Simulation summary

Na₅P₃O₁₀·6H₂O (P1̄) was studied in r²SCAN+rVV10, where its NN H–O separation equals 0.96 angstrom, its NN P–O separation equals 1.50 angstrom and its NN Na–O separation equals 2.29 angstrom.
NiCu12Au3 (P4/mmm) was studied in DFT-r2SCAN, where its shortest Cu–Cu bond length equals 2.49 angstrom, its NN Ni–Cu separation equals 2.49 angstrom and its NN Cu–Au separation equals 2.62 angstrom.
K₂SrGaBr₅ (Cmc2₁) was studied in r²SCAN+rVV10, where its NN Ga–Br separation equals 2.88 angstrom, its NN Sr–Br separation equals 2.97 angstrom and its NN K–Br separation equals 3.22 angstrom.
Within r²SCAN+U, AgNi(SO₄)₂ (P1̄) is found to have a NN S–O separation of 1.45 angstrom, a NN Ni–O separation of 2.00 angstrom and a NN Ag–O separation of 2.09 angstrom.
Within r²SCAN+U, MoF3 (Pm-3m) is found to have a NN Mo–F separation of 2.06 angstrom.
Rb₂HgGeO₄ (I4̄) was studied in DFT-r2SCAN, where its NN Ge–O separation equals 1.77 angstrom, its NN Hg–O separation equals 2.24 angstrom and its NN Rb–O separation equals 2.74 angstrom.
Within r²SCAN+rVV10, C₂₀H₁₄Br₂ (P2₁/c) is found to have a NN C–H separation of 1.08 angstrom, a shortest C–C bond length of 1.37 angstrom and a NN C–Br separation of 1.90 angstrom.
Li₅MnCl₈ (Cmmm) was studied in r²SCAN+U, where its NN Mn–Cl separation equals 2.33 angstrom and its NN Li–Cl separation equals 2.48 angstrom.
RbNa₂VCl₆ (R3) was studied in r²SCAN+U+rVV10, where its NN V–Cl separation equals 2.41 angstrom, its NN Na–Cl separation equals 2.69 angstrom and its NN Rb–Cl separation equals 3.08 angstrom.
HfCo₂Sn₂ (Pmmn) was studied in DFT-r2SCAN, where its NN Co–Sn separation equals 2.61 angstrom and its NN Hf–Co separation equals 2.63 angstrom.
Within DFT-r2SCAN, DyTa7O19 (P-6c2) is found to have a NN Ta–O separation of 1.91 angstrom and a NN Dy–O separation of 2.38 angstrom.
Within DFT-r2SCAN, NbMnGe (P4/nmm) is found to have a NN Mn–Ge separation of 2.48 angstrom and a NN Nb–Ge separation of 2.67 angstrom.
Within DFT-r2SCAN, TiNi₅Al₂ (I4/mmm) is found to have a NN Ni–Al separation of 2.46 angstrom, a shortest Ni–Ni bond length of 2.53 angstrom and a NN Ti–Ni separation of 2.53 angstrom.
Within DFT-r2SCAN, GdOs2Si2 (I4/mmm) is found to have a NN Os–Si separation of 2.39 angstrom and a NN Gd–Os separation of 3.20 angstrom.
Pt₆CdSn (P4/mmm) was studied in DFT-r2SCAN, where its shortest Pt–Pt bond length equals 2.82 angstrom, its NN Pt–Cd separation equals 2.83 angstrom and its NN Pt–Sn separation equals 2.83 angstrom.
Within r²SCAN+U+rVV10, NaVBr4 (P-1) is found to have a NN V–Br separation of 2.51 angstrom and a NN Na–Br separation of 2.87 angstrom.
Within DFT-r2SCAN, Ca₂Cu₄SnGe₃ (P4̄m2) is found to have a NN Cu–Ge separation of 2.38 angstrom, a NN Cu–Sn separation of 2.59 angstrom and a NN Ca–Ge separation of 3.16 angstrom.
Within DFT-r2SCAN, La3Ir2In4 (P-6) is found to have a NN Ir–In separation of 2.82 angstrom, a NN La–Ir separation of 3.02 angstrom and a shortest In–In bond length of 3.07 angstrom.
SrGeS₃ (C2/m) was studied in r²SCAN+rVV10, where its NN Ge–S separation equals 2.16 angstrom and its NN Sr–S separation equals 3.07 angstrom.
Within r²SCAN+rVV10, C8H6FKO3 (P21/c) is found to have a NN H–C separation of 1.08 angstrom, a NN C–O separation of 1.25 angstrom, a NN C–F separation of 1.35 angstrom and a NN K–O separation of 2.66 angstrom.
Nb₂NiTe₆ (C2/m) was studied in r²SCAN+rVV10, where its NN Ni–Te separation equals 2.50 angstrom and its NN Nb–Te separation equals 2.79 angstrom.
SrMg2InSn2 (P-3m1) was studied in DFT-r2SCAN, where its NN Mg–Sn separation equals 2.95 angstrom, its NN Mg–In separation equals 3.08 angstrom and its NN Sr–Sn separation equals 3.46 angstrom.
Within DFT-r2SCAN, NbNi₆Zn₅ (P2/m) is found to have a NN Ni–Zn separation of 2.48 angstrom and a NN Nb–Ni separation of 2.53 angstrom.
Within DFT-r2SCAN, Ba₂Ru₄Ge₃As (Amm2) is found to have a NN Ru–As separation of 2.41 angstrom, a NN Ru–Ge separation of 2.41 angstrom and a NN Ba–Ge separation of 3.49 angstrom.